Calculated properties

We ran r2SCAN on Dy2Zn17 (R-3m) and found that its Zn–Zn nearest-neighbor distance is 2.51 Å and its nearest-neighbour bond length d(Dy–Zn) is 3.06 Å.
When tetragonal Rb$_{4}$PuO$_{5}$ (I4, No. 79) is calculated with r2SCAN+U, the nearest-neighbour bond length d(Pu–O) is 2.00 Å and the nearest-neighbour bond length d(Rb–O) is 2.74 Å.